{"formula": "K2Co3V2O8(OH)2", "sg": "C2/m", "xc": "r2SCAN+U", "computed band gap [eV]": 2.95}
{"formula": "AcCuIn4", "sg": "Cmcm", "xc": "r2SCAN", "computed band gap [eV]": 0.00}
{"formula": "Zn3BeS4", "sg": "R3m", "xc": "an optimally tuned hybrid with spin-orbit coupling", "computed band gap [eV]": 4.60}
{"formula": "HfNbO4", "sg": "I41md", "xc": "HSE06", "computed band gap [eV]": 1.52}